r2SCAN run on zirconium tin oxide ZrSnO3 (space group R3m) finished: B0 = 118 GPa
r²SCAN+rVV10 run on Ag2AuGe5P6 (space group I-42m) finished: B0 = 80 GPa
r2SCAN run on (10-10) Th4OsCSb2 surface (space group P-3m1) finished: surface energy per unit area = 1.0 J m⁻²
r2SCAN run on MgGa2SiAs4 (space group I-42m) finished: crystal density = 4.42 g/cm³, E_compound − E_competing phases = 14 meV atom⁻¹, cohesive energy of the solid = 3.37 eV per atom
r²SCAN+U+rVV10 run on manganese vanadium chloride MnV3Cl8 (space group P-3m1), (0001) facet finished: ionization energy = 6.1 eV
HSE06 run on potassium barium thallium germanide KBaTlGe (space group F-43m) finished: calculated electronic band gap = 0.0 eV
HSE06+D3 run on CrH2 (chromium dihydride) (space group R-3m) (remark: the magnetic order is undecided) finished: magnetic moment = 1.2 μB per atom
Meep, on r²SCAN with the gap of HSE06 run on thallium titanium oxide Tl2Ti2O7 (space group P21/c) finished: extinction ratio of the wire-grid polariser at a wavelength of 248 nm = 42.5 dB, transmission of the wire grid at 248 nm = 38 %